hydroxylated (001) face of anatase-phase TiO2 bearing 4.7 terminal OH groups per square nanometer, surface Ti atom (bonded to 5 O, and to S of the adsorbate; 1.6 Å below the adsorbate-free surface's top heavy atom) beside intact adsorbed MeSH, surface coverage 0.78 nm⁻²
functional: r2SCAN+rVV10
remark: the real surface's full reconstruction is left out
shortest bond length Ti-O: 1.82 Å
longest bond length Ti-O: 1.98 Å
bond length Ti-S (to the adsorbate): 2.71 Å

amorphous 3:2:1 indium-gallium-zinc oxide, O atom (bonded to 2 Ga and 1 Zn; 3.29 Å from the defect) at an O vacancy holding one H (charge +1; as H on metal; the missing O was bonded to 2 In, 1 Ga and 1 Zn; nearest metals Ga at 1.8 Å, Zn at 2.1 Å, In at 2.2 Å, In at 2.5 Å and In at 3.4 Å)
functional: LAK on r2SCAN geometries
remark: such values missed their lab check; a learned potential made the glass
quadrupole coupling C_Q of ¹⁷O: 5.22 MHz

Si–O bond cleavage in SiF3-OSiH3 (a cluster model of SiO2) by F⁻ in aqueous solution, 1 extra explicit H2O, 1 M etchant, associative mechanism
functional: ωB97M-V/C-PCM//B3LYP-D4
remark: this method missed its lab check; no saddle was found, so a constrained structure stands in for it; with so few waters the separated reactants lie too high, so the etchant seems too reactive
Gibbs energy of the first transition state relative to the separated reactants (Si-O forms and H transfer, 25 °C): 24.9 kJ/mol

reaction Ti(N(CH3)2)2Cl2* → Ti(N(CH3)2)2Cl* + Cl* on Al-terminated γ-TiAl(110) precovered with 6.6 H per nm², 1.37 nm² surface supercell
functional: r2SCAN+rVV10//rev-vdW-DF2
remark: the same calculation in rev-vdW-DF2 missed its lab check on clean surfaces' barriers; the energy of spin polarization is rev-vdW-DF2's; counts from the reactant's rearranged layer; the slab's lower magnetic state isn't used
energy of the transition state relative to the gas-phase reactant: -2.19 eV
energy of the transition state less that on the clean surface, both relative to the gas: -0.32 eV

germanium (Ge), P_Ge–V_Ge, at the measured lattice, charge -2, spin 1/2, about Cs symmetry, nucleus: Ge with 4 Ge at 2.46 to 2.53 Å, 2.53 Å from the atom with the most spin, mean of 2 alike
functional: DD-PBE0 on HSE06 geometries
remark: probably depends on the cell's size; sensitive to the k-mesh
net spin on the atom (in its Voronoi cell): 0.060 electrons

P adsorbed on Ru(10-11), P at 1.5 at./nm², strongest binding site
functional: BEEF-vdW on rescaled rev-vdW-DF2 geometries
remark: the same calculation in rev-vdW-DF2 missed its lab check on pure metals
adsorption energy (P taken from gaseous PH3 minus 3/2 H2, negative if exothermic): -2.77 eV

H-covered GaN(0001) with a 2×2 N-adatom reconstruction, reaction NH2(g) + H* → NH3(g) (abstraction by a radical) at a surface N adatom, surface cell area 1.05 nm²
functional: HSE06-D3(BJ)//r2SCAN+rVV10
remark: r2SCAN+rVV10 missed its lab check on barriers; the products lie above the transition state; the saddle covers only part of the step; the saddle may be that of another motion
activation barrier (from the start of the path): 0.49 eV
transition-state energy (relative to the separated reactants): -0.68 eV

non-crystalline In-Zn oxide of metal composition In:Zn = 1:2, O atom (neighbours Zn at 1.92 Å (which has 4 O), Zn at 1.93 Å (4 O), In at 2.25 Å (5 O), In at 2.58 Å (6 O)), melt-quench model no. 4, without defects, 1 eV smearing, energy calibration from the experimental ZnO peak position
functional: r2SCAN with half a core hole
remark: such values missed their lab check; a learned potential made the glass
onset of the O K-edge absorption (where the cross-section reaches 0.25 Mb): 530.94 eV
centroid of the O K-edge absorption (over 528 to 548 eV): 538.56 eV
peak energy of the O K-edge absorption (1st of 3 peaks): 534.6 eV
peak energy of the O K-edge absorption (2nd of 3 peaks): 537.7 eV
peak energy of the O K-edge absorption (3rd of 3 peaks): 545.2 eV

amorphous HfO2 surface with 6.7 OH groups per nm², band of the bend of OH bonded to two Hf (the 2nd highest in wavenumber of 4 such; one mode per cell) at the reacting site before the step O-H* + HfCl4 → O-HfCl3* + HCl, 1.2 nm² supercell
functional: DFT-PBEsol
remark: such values missed their lab check in r2SCAN+rVV10; one small patch, and a learned potential made the glass
harmonic wavenumber: 726 cm-1

OH-saturated 4H-SiC(0001), each outermost Si carrying one OH, ordered monolayer of the aminosilane C8H21NSi (O-H* + R-SiMe2(NMe2) → O-SiMe2R* + HNMe2, R = butyl), packing density 2.04 molecules/nm², 1 per supercell
functional: optB88-vdW on rev-vdW-DF2 geometries
remark: not checked against measurements; on the hexagonally stacked one of this polytype's two terraces
reaction energy per molecule (from the uncoated surface and the gas, negative if favourable): -0.78 eV

the gas-phase dissociative ionization e⁻ + SiF3(iPr-amd) → SiF2(iPr-amd) + F⁺ + 2 e⁻, iPr-amd: N,N'-diisopropylacetamidinato
functional: r2SCAN-D4//ωB97X-D3(BJ)
remark: not checked against measurements
thermochemical threshold energy at 0 K: 24.26 eV

(101) face of alpha-cristobalite (SiO2) bearing 4.9 OCH3 groups per square nanometer, Ga atom (in C2H6Ga; bonded to 2 C, and to O of the surface) of reacted GaMe3 (split into C2H6Ga (on O) and C2H6 (with CH3 from the slab, with no bond to the surface)), surface coverage 0.61 nm⁻²
functional: r2SCAN+rVV10
remark: other products may be lower
bond length Ga-C: 1.95 Å
bond length Ga-O (to the surface): 1.84 Å
height above the adsorbate-free surface's top heavy atom: 0.1 Å

titanium trialuminide (TiAl3) [No. 139], vacancy-mediated migration of niobium, from substitutional Nb on the Al sublattice plus an Al vacancy, the most stable pair having Nb on an Ti site
functional: optB86b-vdW on r2SCAN geometries
remark: not checked against measurements; the host rearranges differently round the pair and the lone vacancy
solute-vacancy binding energy (positive if they attract): 0.48 eV

theta-tantalum nitride [No. 187], vacancy-mediated tungsten diffusion on the tantalum sublattice, path: the lowest for long-range travel along one line
functional: DFT-r2SCAN
remark: a rival form or path lies close; not checked against measurements
lowest principal value of the saddle's elastic dipole less the ground state's orientation average (positive if it expands the crystal): -1.6 eV
middle principal value of the saddle's elastic dipole less the ground state's orientation average (positive if it expands the crystal): 6.7 eV
highest principal value of the saddle's elastic dipole less the ground state's orientation average (positive if it expands the crystal): 15.9 eV

Si3H8 adsorbed on Co/Si-terminated CoSi(100) precovered with 3.4 CH2CHCH2 per nm², 1.17 nm² cell
functional: r2SCAN+rVV10//rev-vdW-DF2
remark: the same calculation in rev-vdW-DF2 missed its lab check on clean surfaces; the layer rearranges into a higher form than its reference, and a lower one may exist; it may split as it lands; an adsorbate has partly split; an adsorbed state may be short-lived; the slab's lower magnetic state isn't used
change in adsorption energy from the clean surface (positive if weaker): 1.95 eV

MgSiO3 (amorphous), one triplet O2 molecule
functional: rev-vdW-DF2 on r2SCAN+rVV10 geometries
remark: not checked against measurements; a learned potential made the glass; the search can miss sites where the gas takes an electron or reacts; in some cells a lower path may be missing, or counted from a lower form of the glass, or the gas is partly an ion, which semilocal DFT favours
barrier to permeation (highest point of the easiest path through the glass, relative to the free gas, median over 5 cells): 2.76 eV
barrier to diffusion (highest point of the easiest path through the glass, relative to the lowest site, median over 5 cells): 2.44 eV

aluminum nitride (AlN), Sr_Al, total magnetization (μB): 1 for q = 0, 0 for q = -1
functional: DFT-r2SCAN
remark: such values missed their lab check
relaxation energy (charge 0, from the geometry of charge -1): 0.47 eV
Huang Rhys factor (charge 0, from the geometry of charge -1): 12
effective phonon energy (charge 0, along the 0/-1 configuration coordinate): 27 meV
relaxation energy (charge -1, from the geometry of charge 0): 0.72 eV
Huang Rhys factor (charge -1, from the geometry of charge 0): 18
effective phonon energy (charge -1, along the 0/-1 configuration coordinate): 31 meV

gas-phase dissociative ionization e⁻ + V(NHMe)4 → V(NHMe)3⁺ + NHMe + 2 e⁻
functional: B2GP-PLYP-D3(BJ)//ωB97X-D3(BJ)
remark: not checked against measurements
thermochemical threshold energy at 0 K: 9.29 eV

hydroxylated wurtzite ZnO(0001), with 5.6 bridging OH per nm², B atom (in B2H6; bonded to 4 H) of reacted B2H6 (rearranged), coverage 0.92 per nm²
functional: r2SCAN+rVV10
remark: the slab has an unscreened polarization field; other products may be lower
shortest bond length B-H: 1.20 Å
longest bond length B-H: 1.31 Å
height above the adsorbate-free surface's top heavy atom: 1.4 Å

BiSbTe3 [No. 10], Mo_Sb, chemically ordered alloy, elemental reservoirs (Δμ_i = 0 for all species)
functional: r2SCAN+rVV10 with HSE06 band edges
remark: an unsure finite-size correction; not checked against measurements
formation energy with Fermi level in mid gap: 0.51 eV
most stable charge with Fermi level in mid gap: 0.00 e

WO2Cl2* dissociation to WO2Cl* + Cl* on the (112) face of Si-terminated tetragonal WSi2 carrying 4.8 CH3 per nm², 1.24 nm² surface supercell
functional: optB88-vdW//rev-vdW-DF2
remark: the same calculation in rev-vdW-DF2 missed its lab check on clean surfaces' barriers; the surface itself rearranges; the layer rearranges into a higher form than its reference, and a lower one may exist; the barrier may be far too high, as the path may not begin at the reactant's lowest pose; the saddle has no imaginary mode on a rigid slab
activation barrier from the adsorbed reactant: 1.06 eV

bixbyite indium oxide, Zn_In, In(C2) site, +3 charge state, 2 unpaired electrons, without free-carrier scattering
functional: r2SCAN + T-matrix and Boltzmann transport
remark: this method missed its lab check on dopants that give free carriers; the defect's scattering is probably a little low; leaves out scattering by the defect's spin or reorientation; rough, as an atom is too loosely held to be harmonic; sensitive to a small gap between the defect's levels
lattice thermal conductivity at 300 K (1e17 defects/cm³): 13.4 W/(m K)
lattice thermal conductivity at 300 K (1e18 defects/cm³): 13.1 W/(m K)
lattice thermal conductivity at 300 K (1e19 defects/cm³): 11.9 W/(m K)
lattice thermal conductivity at 300 K (1e20 defects/cm³): 8.08 W/(m K)

non-crystalline In-Zn oxide of metal composition In:Zn = 5:1, O atom (bonded to 3 In and 1 Zn; to 3 In without the defect; 3.03 Å from the defect) at an O vacancy holding one H (charge +1; as H on metal; the missing O was bonded to 4 In; nearest metals In at 2.0 Å, In at 2.4 Å, In at 2.5 Å, In at 2.7 Å and Zn at 3.1 Å)
functional: DFT-r2SCAN
remark: not checked against measurements; a learned potential made the glass; without the cell's charged background, about 0.2 eV higher per unit of positive charge; with the core hole its sign may differ
initial-state O 1s binding-energy shift (relative to its element's mean in the defect-free film): 0.04 eV
initial-state O 1s binding-energy shift (relative to the same atom without the defect): 0.26 eV

Ag_Co at the Si-terminated CoSi2(111)/Ta-terminated WC-type TaN(0001) coincidence interface, solute on an Co site, 1.3 Å from the interface, 0.86 nm²/solute, 7:12 matched surface cells, rotated 10.9°, TaN strained by -2.2%/-2.2%
functional: DFT-r2SCAN
remark: not checked against measurements; an idealized interface, with no sites tried inside the TaN
segregation energy from a substitutional site in bulk CoSi2 (negative if bound): -0.35 eV